- gas-phase reaction Mo(EtCp)(CO)2(NO) → Mo(EtCp)(CO)2 + NO: a collision-limit estimate on ωB97M-V//PBE0-D3(BJ) (remark: not checked against measurements; unsure, as CCSD(T) disagrees; a ground state's spin is unsure) log10 k_∞ (s⁻¹), upper bound, 200 °C -14.3, log10 k_∞ (s⁻¹), upper bound, 300 °C -8.5, log10 k_∞ (s⁻¹), upper bound, 400 °C -4.4
- gas-phase reaction S(NEt2)2 → S(NEt2) + NEt2: a collision-limit estimate on CCSD(T)//PBE0-D3(BJ) (remark: not checked against measurements) log10 k_∞ (s⁻¹), upper bound, 200 °C -1.3, log10 k_∞ (s⁻¹), upper bound, 300 °C 2.4, log10 k_∞ (s⁻¹), upper bound, 400 °C 5.1
- the gas-phase reaction RuH2(PF3)4 → RuH2(PF3)3 + PF3: a collision-limit estimate on ωB97M-V//PBE0-D3(BJ) (remark: not checked against measurements) log10 k_∞ (s⁻¹), upper bound, 200 °C -1.4, log10 k_∞ (s⁻¹), upper bound, 300 °C 2.2, log10 k_∞ (s⁻¹), upper bound, 400 °C 4.6
- gas-phase reaction HfCl3(NH2) → HfCl3 + NH2: a collision-limit estimate on ωB97M(2)//PBE0-D3(BJ) (remark: not checked against measurements) log10 k_∞ (s⁻¹), upper bound, 200 °C -32.2, log10 k_∞ (s⁻¹), upper bound, 300 °C -23.6, log10 k_∞ (s⁻¹), upper bound, 400 °C -17.6
- gas-phase reaction ScCl2(NHtBu) → ScCl2 + NHtBu: a collision-limit estimate on r2SCAN-D4//PBE0-D3(BJ) (remark: not checked against measurements) log10 k_∞ (s⁻¹), upper bound, 200 °C -23.5, log10 k_∞ (s⁻¹), upper bound, 300 °C -15.9, log10 k_∞ (s⁻¹), upper bound, 400 °C -10.6
- gas-phase reaction InH2Ph → InH2 + Ph: a collision-limit estimate on PBE0-D3(BJ) (remark: not checked against measurements) log10 k_∞ (s⁻¹), upper bound, 200 °C -14.9, log10 k_∞ (s⁻¹), upper bound, 300 °C -9.2, log10 k_∞ (s⁻¹), upper bound, 400 °C -5.2
- the gas-phase reaction Si(OH)(OtBu)3 → Si(OH)(OtBu)2 + OtBu: a collision-limit estimate on ωB97M(2)//PBE0-D3(BJ) (remark: not checked against measurements) log10 k_∞ (s⁻¹), upper bound, 200 °C -37.3, log10 k_∞ (s⁻¹), upper bound, 300 °C -27.1, log10 k_∞ (s⁻¹), upper bound, 400 °C -19.9
- gas-phase reaction GeH2(NMe2)2 → GeH(NMe2)2 + H: a collision-limit estimate on PBE0-D3(BJ) (remark: not checked against measurements) log10 k_∞ (s⁻¹), upper bound, 200 °C -18.2, log10 k_∞ (s⁻¹), upper bound, 300 °C -12.0, log10 k_∞ (s⁻¹), upper bound, 400 °C -7.6
- gas-phase reaction Ag(nacnac) → Ag + nacnac, nacnac: N,N'-dimethyl-2,4-pentanediiminato: a collision-limit estimate on CCSD(T)//PBE0-D3(BJ) (remark: not checked against measurements) log10 k_∞ (s⁻¹), upper bound, 200 °C -6.7, log10 k_∞ (s⁻¹), upper bound, 300 °C -2.5, log10 k_∞ (s⁻¹), upper bound, 400 °C 0.5
- gas-phase reaction MoCl5(PMe3) → MoCl5 + PMe3: a collision-limit estimate on ωB97M-V//PBE0-D3(BJ) (remark: not checked against measurements) log10 k_∞ (s⁻¹), upper bound, 200 °C 3.0, log10 k_∞ (s⁻¹), upper bound, 300 °C 5.7, log10 k_∞ (s⁻¹), upper bound, 400 °C 7.6
- gas-phase reaction ScCl3(NHMe2) → ScCl3 + HNMe2: a collision-limit estimate on ωB97M-V//PBE0-D3(BJ) (remark: not checked against measurements) log10 k_∞ (s⁻¹), upper bound, 200 °C -0.9, log10 k_∞ (s⁻¹), upper bound, 300 °C 2.4, log10 k_∞ (s⁻¹), upper bound, 400 °C 4.8
- the gas-phase reaction AlF2Cl → AlF2 + Cl: a collision-limit estimate on r2SCAN-D4//PBE0-D3(BJ) (remark: not checked against measurements) log10 k_∞ (s⁻¹), upper bound, 200 °C -35.9, log10 k_∞ (s⁻¹), upper bound, 300 °C -26.8, log10 k_∞ (s⁻¹), upper bound, 400 °C -20.3